Computed values

According to r²SCAN+rVV10, elpasolite Cs2LiLaCl6 has a static dielectric constant of 8.9.
According to r²SCAN+rVV10, Rb2Ni3Se4 (#69) has a static dielectric constant of 9.4.
At the r2SCAN level, wolframite-type ScTaO4 (#13) shows a static dielectric constant of 22.2.
At the r²SCAN+rVV10 level, Cs2KSc3Zr2S10 (#8) shows a static dielectric constant of 15.6.
At the r2SCAN level, Mg2NbN3 (#2) shows a static dielectric constant of 59.5.
According to r2SCAN, LuNbN2 (#194) has a static dielectric constant of 27.8.
According to r2SCAN, RbTlWO4 (C2) has a static dielectric constant of 9.9.
According to r2SCAN, LiBF4 (#31) has a static dielectric constant of 5.3.
Experiment gives SnO (tP4, P4/nmm) a static permittivity of 9.72. At the r²SCAN+rVV10 level, SnO (#26) shows a static dielectric constant of 13.5.
According to r2SCAN, TbSiBO5 (#14) has a static dielectric constant of 9.0.
According to r2SCAN, Ba(OH)F (Pmn21) has a static dielectric constant of 9.7.
At the r²SCAN+rVV10 level, Li2BeF4 (#63) shows a static dielectric constant of 3.3.
At the r²SCAN+rVV10 level, NaBe4AlP4 (#119) shows a static dielectric constant of 20.2.
At the r²SCAN+rVV10 level, KCaBr3 (#63) shows a static dielectric constant of 6.2.
At the r²SCAN+rVV10 level, Li2BiCuCl6 (#146) shows a static dielectric constant of 10.6.
At the r2SCAN level, DySc(BO3)2 (#5) shows a static dielectric constant of 14.5.
According to r2SCAN, Na8HfMo6O24 (#14) has a static dielectric constant of 8.2.
At the r²SCAN+rVV10 level, Pb2GeS4 (#4) shows a static dielectric constant of 33.1.
At the r2SCAN level, PbBiO2Cl (Cmcm) shows a static dielectric constant of 26.6.
According to r2SCAN, RbHgF3 (#140) has a static dielectric constant of 11.5.
At the r²SCAN+D4 level, NdSBr (#14) shows a static dielectric constant of 11.1.
At the r²SCAN+rVV10 level, Ba3BiN (#194) shows a static dielectric constant of 32.0.
According to r²SCAN+rVV10, WMoO6 (#7) has a static dielectric constant of 29.4.
At the r2SCAN level, CuZnP (#216) shows a static dielectric constant of 37.1.
According to r²SCAN+rVV10, NaTlO (R3m) has a static dielectric constant of 12.7.
At the r2SCAN level, cubic CaZrF6 (Fm-3m) shows a static dielectric constant of 5.4.
According to r2SCAN, Sb2Se2S (P21/m) has a static dielectric constant of 64.6.
At the HSE06 level, FeOCl-type ScOCl (Pmmn) shows a static dielectric constant of 7.4.
According to r2SCAN, Sr3CaSb2O (#71) has a static dielectric constant of 22.7.
According to r²SCAN+rVV10, LiBa2SbTe (#187) has a static dielectric constant of 14.5.
According to r2SCAN, ZnPd(CN)4 (#119) has a static dielectric constant of 3.6.
At the r2SCAN level, ThHf(CN2)N2 (#63) shows a static dielectric constant of 25.8.